scalar-relativistic MP2 predicts that the arsenic–rhenium neutral-atom pair in isolation (pair energy minus the sum of the isolated-atom energies, lowest state found) (remark: not checked against measurements; lacks spin-orbit coupling, which matters here) has an interaction energy at a separation of 1 Å of 190.5 eV, an interaction energy at a separation of 1.1 Å of 120.8 eV, an interaction energy at a separation of 1.2 Å of 77.54 eV, an interaction energy at a separation of 1.3 Å of 49.69 eV, an interaction energy at a separation of 1.4 Å of 31.12 eV and an interaction energy at a separation of 1.5 Å of 18.18 eV.